Simulation summary

Task: estimate the HISS result for interstitial In atom in the vicinity of the a-Al₂O₃/a-InGa₃Zn₂O₈ interface (1.7 Å inward from interface 1 in amorphous InGa₃Zn₂O₈, bonded to 5 O at q = +3 and to 3 O + 1 Zn at q = +1) (remark: one site in one model; the glass itself may hold the carrier; includes a wider rearrangement of the stack; not converged with the cell's size; the same calculation in HSE06 missed its lab check).
Answer: thermodynamic transition level ε(+3/+1) relative to the valence band maximum of amorphous InGa₃Zn₂O₈ 3.29 eV

Q: What does r2SCAN give for In_Hf defect near the interface between amorphous HfO₂ and the amorphous InGa₃Zn₂O₈ beneath it (distance to interface 1 = 5.7 Å, in a-HfO₂, O coordination number 7) (remark: one site in one model; a metastable level in HSE06; the glass itself may hold the carrier; the same calculation in HSE06 missed its lab check)?
A: The thermodynamic transition level ε(0/-1) relative to the valence band maximum of amorphous InGa₃Zn₂O₈ is 0.52 eV.